Compound	Space group	Case	Theory	Result
Zr2BaO5	C2/m	temperature: 300	hybrid DFT (HSE06)	lattice thermal conductivity along c at 300 K by the Boltzmann equation in HSE06 1.54 W/(m K)
TiLiNa2F6	P21/c	-	r²SCAN+U	lowest optical vibration at Γ 76 cm⁻¹
D022 niobium trialuminide	I4/mmm	-	DFT (r2SCAN)	root-mean-square Fermi velocity 3.33 10⁵ m/s; plasma frequency along a 1.54 eV; plasma frequency along b 1.54 eV; plasma frequency along c 1.76 eV
ScBiTe3	P2/m	-	hybrid DFT (HSE06)	calculated least direct gap 1.34 eV
LiCu3Ge	P21/m	-	DFT (r2SCAN)	ratio of the second-greatest to the greatest of the three principal plasma energies 0.89; share of sunlight that a flat surface absorbs 34 %; transmittance of daylight through a film 10 nm thick 34 %; plasmonic quality −ε1/ε2 at 633 nm 0.78; reflectance at 633 nm 66 %; contrast of the reflectance between polarisations at 633 nm 9 points
YNiIr2Si2	Imma	-	DFT (r2SCAN)	redness a* less yellowness b* 0.3
Zr5Ge2Sb2	Cmce	-	r²SCAN+rVV10	density 7.36 g/cm³; energy above competing phases 10 meV/atom; cohesive energy 5.77 eV/atom; states at Fermi level 0.38 per eV per atom
In2MnF6	Imma	-	r²SCAN+rVV10 with independent particles and HSE06's gap	Abbe number 24.1; spread of the onset of absorption between polarisations 0.15 eV; electronic permittivity by independent particles 2.48; absorption coefficient at 589 nm 0.00 per μm
Ca6Zn2In	Immm	-	r²SCAN+rVV10	shear modulus 16 GPa; Young's modulus 40 GPa
lanthanum titanium oxynitride (LaTiO2N)	I212121	(100)-oriented surface	DFT (r2SCAN)	surface energy 1.44 J/m2
InBaGeF	P4/nmm	-	Boltzmann equation in r²SCAN	share of the lattice thermal conductivity that is tunnelling between modes at 300 K by the Boltzmann equation in r2SCAN 2.96 %; mean width of the phonons, as a share of their frequency, at 300 K by the Boltzmann equation in r2SCAN 2.43 %
Cd2HgS3	Cc	-	DFT (r2SCAN)	volume 25.6 Å³/atom
V2Ta2C3	C2/m	-	Eliashberg theory (on r²SCAN's linear response, with PBEsol's spin-orbit correction)	Sommerfeld coefficient γ in r2SCAN, with any correction for spin-orbit coupling 12.00 mJ/(mol K²); superconducting temperature by anisotropic Eliashberg theory in r2SCAN, with any correction for spin-orbit coupling 1.8 K; electron-phonon coupling λ 0.47; superconducting temperature by isotropic Eliashberg theory 1.5 K; London penetration depth without defects in r2SCAN, with any correction for spin-orbit coupling 58 nm; coherence length without defects in r2SCAN, with any correction for spin-orbit coupling 249 nm
(100) TaNiO4 surface	I41md	-	DFT (r2SCAN)	surface energy 0.85 J/m2
Al2Ca3As4	C2/c	-	Boltzmann equation in r²SCAN	share of the lattice thermal conductivity that is tunnelling between modes at 300 K by the Boltzmann equation in r2SCAN 12.07 %; ratio of the best direction's lattice thermal conductivity to the worst's at 300 K by the Boltzmann equation in r2SCAN 1.42; lattice thermal conductivity in its worst direction at 300 K by the Boltzmann equation in r2SCAN 1.62 W/(m K); mean width of the phonons, as a share of their frequency, at 300 K by the Boltzmann equation in r2SCAN 1.83 %; mean lattice thermal conductivity at 300 K by the Boltzmann equation in r2SCAN 2.07 W/(m K); mean lattice thermal conductivity in r2SCAN at 300 K in grains of 20 nm 1.16 W/(m K)
Ti3ScN4	R-3m	spin-orbit: if heavy	linear response in r²SCAN	electron-phonon coupling λ 0.61